First-principles data

With r2SCAN molecular dynamics, we obtain for one impact of a neutral 15 eV Ar atom on pristine amorphous InGaZnO₄ surface (normal incidence, impact parameters 0.86 Å to O (2.0 Å deep) and 1.02 Å to Zn (2.0 Å deep), slab at 0 K, depth measured from the topmost host atom, positive inward) (remark: the total energy wasn't well conserved; one trajectory, not a mean; a learned potential made the glass) a potential energy change at 514.7 fs of 3.52 eV. With r2SCAN molecular dynamics, we obtain for one impact of a neutral 50 eV Ar atom on Br-passivated 2×1 Si(100) surface with each dimer atom capped by a single Br (incident at 30° from the normal, on a line that passes 1.73 Å from Br 2.1 Å above the top and 1.54 Å from Si 1.2 Å below the top, slab at 0 K, depths below the host's highest atom, negative above it) (remark: one trajectory, not a mean) a potential energy change at 0.8 fs of -0.04 eV, a potential energy change at 5 fs of 0.02 eV, a potential energy change at 9.2 fs of 0.54 eV, a potential energy change at 13.4 fs of 2.80 eV, a potential energy change at 17.8 fs of 8.24 eV and a potential energy change at 22.6 fs of 12.53 eV. Calculations on one impact of a neutral 50 eV Ar atom on a-Si₃N₄ with F and NH (rearranged structure) (θ = 30°, impact parameters 1.59 Å to H at 1.0 Å below the top and 1.66 Å to N at 1.8 Å below the top, T = 0 K, depth z positive into the slab from the highest host atom, z < 0 above it) with r2SCAN molecular dynamics (remark: one trajectory, not a mean; a learned potential made the glass) yield a potential energy change at 0.8 fs of -0.03 eV, a potential energy change at 5 fs of 0.01 eV, a potential energy change at 9.2 fs of 0.49 eV, a potential energy change at 13.4 fs of 2.26 eV, a potential energy change at 17.8 fs of 5.36 eV and a potential energy change at 22.4 fs of 9.31 eV. With r2SCAN molecular dynamics, we obtain for one impact of a neutral 50 eV Ar atom on initially bare monoclinic HfO2(-111), after adding 10.7 HF per nm² (normal incidence, impact parameters 1.26 Å to H (0.3 Å deep) and 1.79 Å to F (0.2 Å deep), slab at 0 K, depth measured from the topmost host atom, positive inward) (remark: the total energy wasn't well conserved; one trajectory, not a mean) a potential energy change at 170.5 fs of 18.54 eV and a potential energy change at 291.7 fs of 17.01 eV. Calculations on one impact of a neutral 25 eV Kr atom on rearranged amorphous SiO₂ with F (normal incidence, impact parameters 0.56 Å to F (1.4 Å deep) and 0.92 Å to Si (2.3 Å deep), slab at 0 K, depth measured from the topmost host atom, positive inward) with r2SCAN molecular dynamics (remark: the total energy wasn't well conserved; one trajectory, not a mean; a learned potential made the glass) yield a potential energy change at 78.2 fs of 13.51 eV, a potential energy change at 144.3 fs of 14.93 eV, a potential energy change at 257.7 fs of 10.69 eV, a potential energy change at 350.1 fs of 9.30 eV, a potential energy change at 410.1 fs of 7.94 eV and a potential energy change at 452.1 fs of 7.29 eV. Calculations on the recoil ejection of Al from the surface of pristine amorphous Al₂O₃ surface (19.55 eV Al recoil perpendicular to and away from the surface, site 1.23 Å below the outermost atom, 4 Al–O surface bonds, cell area 1.11 nm², 0 K, one run) with r2SCAN molecular dynamics (remark: a learned potential made the glass) yield a potential energy change at 4.62 fs of 1.55 eV, a potential energy change at 9.54 fs of 4.20 eV, a potential energy change at 14.04 fs of 6.42 eV, a potential energy change at 20.08 fs of 8.82 eV, a potential energy change at 27.04 fs of 10.60 eV and a potential energy change at 33.41 fs of 11.63 eV. Calculations on one impact of a neutral 25 eV Kr atom on one-layer-thick 2D WSe₂ (normal incidence, on a line 0.51 Å from Se at the top and 1.48 Å from W 1.7 Å below the top, slab at 0 K, depth measured down from the highest host atom, negative above it) with r2SCAN molecular dynamics (remark: one trajectory, not a mean) yield a potential energy change at 1.3 fs of -0.02 eV, a potential energy change at 9.8 fs of 0.07 eV, a potential energy change at 18.5 fs of 0.89 eV, a potential energy change at 27.4 fs of 5.10 eV, a potential energy change at 38.8 fs of 12.83 eV and a potential energy change at 41.7 fs of 12.21 eV. With r2SCAN molecular dynamics, we obtain for the recoil ejection of Ge from the surface of clean Si₀.₅Ge₀.₅(100)-p(2×2) surface with buckled dimers (8.459 eV Ge recoil perpendicular to and away from the surface, site 0.05 Å below the outermost atom, 3 Ge–Si surface bonds, cell area 1.22 nm², 0 K, one run) a potential energy change at 10.69 fs of 0.64 eV, a potential energy change at 23.09 fs of 2.12 eV, a potential energy change at 37.33 fs of 3.61 eV, a potential energy change at 51.22 fs of 4.56 eV, a potential energy change at 70.45 fs of 5.30 eV and a potential energy change at 92.23 fs of 5.74 eV. Calculations on the recoil ejection of AlH from the surface of clean Al(111) + 14.5 H/nm² (single trajectory, recoil energy 4.146 eV, whole AlH group kicked along the outward surface normal, 3 Al–H bonds to the surface, group's Al atom 1.58 Å below the topmost atom, 0.83 nm² cell, 0 K) with r2SCAN molecular dynamics yield a potential energy change at 9.99 fs of 0.49 eV, a potential energy change at 22.38 fs of 1.35 eV, a potential energy change at 36.94 fs of 2.06 eV, a potential energy change at 52.04 fs of 2.41 eV, a potential energy change at 69.55 fs of 2.88 eV and a potential energy change at 92.38 fs of 2.91 eV. With r2SCAN molecular dynamics, we obtain for the recoil ejection of Cl from the surface of clean Mo(110) + 4.8 Cl/nm² (4.749 eV Cl recoil perpendicular to and away from the surface, site 0.01 Å below the outermost atom, 3 Cl–Mo surface bonds, cell area 0.84 nm², 0 K, one run) a potential energy change at 10.28 fs of 0.63 eV, a potential energy change at 22.4 fs of 1.68 eV, a potential energy change at 36.72 fs of 2.58 eV, a potential energy change at 50.86 fs of 3.14 eV, a potential energy change at 71.02 fs of 3.59 eV and a potential energy change at 94.45 fs of 3.81 eV.